Computed values

Within LDA + Kubo-Greenwood on PBEsol geometries, randomly placed As atoms on Al sites in Al (Fm-3m) (2.9 per 100 lattice sites, atoms at rest, averaged over directions) is found to have a residual electrical resistivity of 4.5 μΩ cm and a specific residual resistivity of the defects ρ0/c of 1.6 μΩ cm per % of sites.
Randomly distributed Re_Ta substitutional defects in Ta (#229) (3.0 defects per 100 lattice sites, static lattice, directionally averaged) was studied in PBEsol + Kubo-Greenwood, where its residual electrical resistivity equals 3.6 μΩ cm and its specific residual resistivity of the defects ρ0/c equals 1.2 μΩ cm per % of sites.
Randomly distributed F_Cu substitutional defects in Cu (#225) (5.8 defects per 100 lattice sites, static lattice, directionally averaged) was studied in r2SCAN + Kubo-Greenwood on PBEsol geometries (remark: many defects may have changed form on relaxing), where its residual electrical resistivity equals 28.9 μΩ cm and its specific residual resistivity of the defects ρ0/c equals 5.0 μΩ cm per % of sites.